According to r²SCAN, the (11-20) surface plane of Y-Mg-Ir compound YMgIr (P-62m) has a surface energy of 1.27 J/m².
According to r²SCAN, the (0001) surface of Zr3Ta2SiB8 (P-6m2) has a surface energy of 2.31 J/m².